Calculated properties

At the r²SCANh level, tetragonal AgIn2PTe2 (space group I-4m2, no. 119) shows a theoretical band gap of 0.73 eV.
At the MACE-MPA-0 (machine-learned potential) level, a neutral vacancy on the arsenic sublattice (site 1 of 7) in monoclinic ordered Ga0.5Al0.5As0.875Sb0.125 (space group Cm, no. 8) (32-atom simulation cell, with respect to the elemental phases) shows a defect formation energy of 2.89 eV.
According to WC, monoclinic MgPb4Se5(100) (space group C2/m, no. 12) (12.2 Å thick layer) (remark: doubtful: it includes the strain energy of another functional's geometry) has a surface energy per unit area of 0.51 J m⁻².
According to r²SCAN, rhombohedral ordered K2.5Li0.5Sb (space group R-3m, no. 166) has a V/N of 37.9 Å^3/atom.